At the PBEsol level, Mo2CrSi2 (P4/mbm) shows a computed band gap of 0.0 eV.